Calculated properties

crystal, functional, result
monoclinic CaAl₄O₇(100) deposited on orthorhombic BaGeO₃(001), r2SCAN+rVV10, work of separation 1.12 J/m²; shortest distance across 1.82 Å; interface dipole 1.09 eV
tetragonal ZrH₂(112) deposited on tetragonal ZrSiS(001), r2SCAN+rVV10, work of separation 1.38 J/m²; shortest distance across 2.51 Å; contact potential -1.60 eV
cubic Pt(100) deposited on orthorhombic PtSi(011), r2SCAN+rVV10, work of separation 4.18 J/m²; shortest distance across 2.25 Å; contact potential 0.821 eV
orthorhombic V₂C(111) deposited on orthorhombic AuSn₄(010), r2SCAN+rVV10, work of separation 2.68 J/m²; shortest distance across 2.34 Å; contact potential -0.610 eV